Simulation summary

## bare Mo(110) surface, surface Mo atom (bonded to 10 Mo, and to N of the adsorbate; 0.1 Å above the adsorbate-free surface's top heavy atom; one of 2 alike) beside intact adsorbed N2H4, θ = 0.89 nm⁻²
r2SCAN+rVV10 results
shortest bond length Mo-Mo: 2.67 Å
longest bond length Mo-Mo: 3.19 Å
bond length Mo-N (to the adsorbate): 2.29 Å